First-principles data

KLaIrO4 (space group I4mm) by PBEsol (remark: doubtful) -> DOS within ~0.4 eV of EF 0.438 states/eV per atom
CoNiSi2 (space group P21), neutral Si vacancy (next to 4 Co, 3 Ni and 6 Si), 32-atom cell by PBE -> DOS within ~0.4 eV of EF 0.351 states/eV per atom
LiSr2Ge3 (space group Pnnm) by r2SCAN -> DOS within ~0.4 eV of EF 0.204 states/eV per atom
β-tin-type InSb (space group I-4m2), Sn substituting for Sb, under -0.8% of biaxial strain in the (001) plane, 25% Sn by PBEsol -> DOS within ~0.4 eV of EF 0.413 states/eV per atom
RuPt (space group P4/mmm), Ag_Ru defect, -1.6% (001) epitaxial strain, dopant fraction 1/16 by PBEsol -> DOS within ~0.4 eV of EF 1.238 states/eV per atom
Sr2Sc2CAs2 (space group P-6m2), P_C defect, 1 out of 4 by r2SCAN -> DOS within ~0.4 eV of EF 0.281 states/eV per atom
Sr4Bi3 (space group I-43d), Ge_Bi defect, doped with 16.7% germanium by SCAN (remark: doubtful) -> DOS within ~0.4 eV of EF 0.653 states/eV per atom
Ru5Cu2Al7 (space group P4/mmm) by PBEsol -> DOS within ~0.4 eV of EF 0.484 states/eV per atom
BiSb3Te6 (space group Cm), neutral Bi-on-Te antisite (site 2 of 6), 30-atom cell by PBE+D3(BJ) (remark: doubtful: the average over energy may be far from the value at the Fermi level itself, and can even change the other way) -> DOS within ~0.4 eV of EF 0.246 states/eV per atom
Ta3NbS7Se (space group P3m1), neutral v_S defect (site 7 of 7), 36-atom simulation cell by r2SCAN+D3(BJ) (remark: doubtful) -> DOS within ~0.4 eV of EF 0.551 states/eV per atom
Si5C4Ge (space group I-4m2), P substituting for C (site 1 of 2), 12.5% P by revTPSS -> DOS within ~0.4 eV of EF 0.159 states/eV per atom
L12 Pt3In (space group Pm-3m) by optB88-vdW -> DOS within ~0.4 eV of EF 0.660 states/eV per atom
Sn3PbGe4Si4 (space group P1) by vdW-DF-C09 -> DOS within ~0.4 eV of EF 0.152 states/eV per atom, mixing energy relative to SnGeSi and PbGeSi in the Ima2 structure 10.34 meV/atom
In6PAs3Sb2 (space group P3m1), Hg_In defect (site 1 of 6), doped with 16.7% mercury by rSCAN -> DOS within ~0.4 eV of EF 0.462 states/eV per atom
ReMoW2S8, neutral S_W defect in a sheet, 36-atom simulation cell by PBEsol -> DOS within ~0.4 eV of EF 0.141 states/eV per atom
Re3MoO12 (space group P4/mmm), neutral Re_i defect, 32-atom simulation cell by r2SCAN (remark: doubtful) -> DOS within ~0.4 eV of EF 0.228 states/eV per atom
C15b Laves phase MgCu4Sn, neutral v_Cu defect, 24-atom simulation cell by LDA -> DOS within ~0.4 eV of EF 0.293 states/eV per atom
WMo3N4 (space group P-3m1) by LDA -> DOS within ~0.4 eV of EF 0.396 states/eV per atom
Ti3Ta5C4 (space group P3m1) by PBEsol -> DOS within ~0.4 eV of EF 0.620 states/eV per atom
Nb2WMoS8 (space group P3m1), Ta_Nb defect (site 1 of 2), doped with 16.7% tantalum by LDA (remark: doubtful) -> DOS within ~0.4 eV of EF 0.348 states/eV per atom
TaMoN2 (space group P6_3/mmc) by WC -> DOS within ~0.4 eV of EF 0.287 states/eV per atom
tetragonal WSi2 (space group I4/mmm), Mo substituting for W, 1 in 9 by PBEsol -> DOS within ~0.4 eV of EF 0.137 states/eV per atom
NbWMo2S8 (space group Pmm2), I_S defect (site 4 of 4), 1 out of 16 by PBE+D3(BJ) -> DOS within ~0.4 eV of EF 0.141 states/eV per atom
CuInSnGeO6 (space group R3) by PBE+U -> DOS within ~0.4 eV of EF 0.071 states/eV per atom
TaNbC (space group P3m1), Sc substituting for Nb, 1 in 9 by PBE -> DOS within ~0.4 eV of EF 0.427 states/eV per atom
HfMoSe3Te (space group P3m1), vanadium atom occupying a Mo lattice site, 1 out of 4 by vdW-DF -> DOS within ~0.4 eV of EF 0.536 states/eV per atom
Hf3ZrGe4Si4 (space group C222) by PBEsol -> DOS within ~0.4 eV of EF 0.319 states/eV per atom, mixing energy relative to ZrGeSi and HfGeSi in the F222 structure -0.439 meV/atom
Zr4C3N (space group Pm-3m), neutral N_C defect, 32-atom simulation cell by PBEsol -> DOS within ~0.4 eV of EF 0.218 states/eV per atom
Si2CGe (space group P3m1), B_C defect (site 1 of 2), 1 out of 8 by r2SCAN+rVV10 -> DOS within ~0.4 eV of EF 0.101 states/eV per atom
SnSi2Ge3 (space group P3m1), In substituting for Si (site 2 of 2), 1 in 8 by PBEsol -> DOS within ~0.4 eV of EF 0.140 states/eV per atom
1T-TaSe2, Ti_Ta defect, -3% (0001) epitaxial strain, dopant fraction 1/9 by PBE+D3(BJ) -> DOS within ~0.4 eV of EF 0.458 states/eV per atom
Pd3Mg3Sn2 (space group Pmm2) by PBEsol -> DOS within ~0.4 eV of EF 0.320 states/eV per atom